Q: What does r2SCAN meta-GGA give for cubic HfMn₄Ga (space group No. 216)?
A: The absorption cross section per particle volume (C_abs/V) for a small sphere immersed in water, 400 to 700 nm is 13 μm²/μm³ and the absorption cross section per particle volume (C_abs/V) for a small sphere immersed in water, 700 to 1350 nm is 3.2 μm²/μm³.